Task: estimate the r2SCAN+rVV10 result for an anatase cell of 16 TiO2 units in which beryllium replaces 1 of the titanium atoms and fluorine replaces 2 of the oxygen atoms (lowest arrangement found, stress-free, space group P1) (remark: not checked against measurements).
Answer: shortest lattice constant 3.771 Å, middle lattice constant 3.775 Å, longest lattice constant 9.503 Å, volume per formula unit 33.82 Å³ and largest displacement from an ideal site 0.74 Å

Task: estimate the r2SCAN+rVV10 result for aluminum- and fluorine-doped TiO2 of the α-PbO2 type (1 Al in place of titanium and 1 F in place of oxygen in 8 formula units) (lowest arrangement found, stress-free, space group P1) (remark: not checked against measurements; the α-PbO2-type cell's phonons weren't tested).
Answer: shortest lattice constant 4.514 Å, middle lattice constant 4.873 Å, longest lattice constant 5.475 Å, volume per formula unit 30.10 Å³ and largest displacement from an ideal site 0.14 Å

Task: estimate the r2SCAN+rVV10 result for the 4H phase of NdInO3 (stress-free, space group P31c) (remark: not checked against measurements; the 4H hexagonal cell is probably only metastable; the 4H hexagonal cell's phonons weren't tested).
Answer: shortest lattice constant 5.743 Å, middle lattice constant 5.743 Å, longest lattice constant 10.331 Å, volume per formula unit 73.77 Å³ and largest displacement from an ideal site 1.10 Å

Task: estimate the r2SCAN+rVV10 result for anatase (TiO2)_16 containing 1 substitutional Si at Ti positions (stress-free, space group P-4m2) (remark: not checked against measurements).
Answer: shortest lattice constant 3.754 Å, middle lattice constant 3.754 Å, longest lattice constant 9.486 Å, volume per formula unit 33.43 Å³ and largest displacement from an ideal site 0.20 Å

Q: What does r2SCAN+rVV10 give for α-PbO2-like TiO2 with 2 Ti → Gd and 1 O vacancy per 8-formula-unit cell (lowest arrangement found, stress-free, space group P1) (remark: not checked against measurements; the α-PbO2-type cell is probably only metastable; the α-PbO2-type cell is partly reconstructed; the α-PbO2-type cell's phonons weren't tested)?
A: The shortest lattice constant is 4.724 Å, the middle lattice constant is 5.133 Å, the longest lattice constant is 5.466 Å, the volume per formula unit is 33.01 Å³ and the largest displacement from an ideal site is 0.99 Å.

Task: estimate the r2SCAN+rVV10 result for Lu-doped anatase TiO2 with 2 Lu substituting for Ti and 1 oxygen vacancy per 8 formula units (lowest arrangement found, stress-free, space group P1) (remark: not checked against measurements; the anatase cell is probably only metastable; the anatase cell is partly reconstructed).
Answer: shortest lattice constant 3.528 Å, middle lattice constant 3.709 Å, longest lattice constant 10.522 Å, volume per formula unit 34.28 Å³ and largest displacement from an ideal site 1.59 Å

Q: What does r2SCAN+rVV10 give for neodymium- and fluorine-doped TiO2 of the α-PbO2 type (1 Nd in place of titanium and 1 F in place of oxygen in 8 formula units) (lowest arrangement found, stress-free, space group P1) (remark: not checked against measurements; the α-PbO2-type cell is partly reconstructed; the α-PbO2-type cell's phonons weren't tested)?
A: The shortest lattice constant is 4.691 Å, the middle lattice constant is 4.973 Å, the longest lattice constant is 5.491 Å, the volume per formula unit is 31.94 Å³ and the largest displacement from an ideal site is 0.96 Å.

Task: estimate the r2SCAN+rVV10 result for brookite TiO2 with 2 Lu for Ti and 1 O vacancy in 16 formula units (lowest arrangement found, stress-free, space group P1) (remark: not checked against measurements; the brookite cell's phonons weren't tested).
Answer: shortest lattice constant 5.204 Å, middle lattice constant 5.525 Å, longest lattice constant 9.359 Å, volume per formula unit 33.63 Å³ and largest displacement from an ideal site 0.48 Å